Within GGA-PBE, K3Sb4As3 in P-3 is found to have a mass density of 3.20 g/cm³ and an atomization energy per atom of 2.51 eV atom⁻¹. CuCN in R3m was studied in HSE, where its calculated bandgap energy equals 4.58 eV. hafnium oxide in C2/m (temperature: 1600) was studied in PET-MAD, where its linear thermal expansivity α averaged over 300–1600 K in MD with a foundation potential equals 4.9 10⁻⁶/K and its α_max − α_min among the a, b and c axes (300 K to 1600 K, uMLIP-MD) equals 3.0 10⁻⁶/K. Mn3F8 in C2/m was studied in r2SCAN+U, where its calculated smallest valence-to-conduction band separation at the same k-point equals 1.07 eV.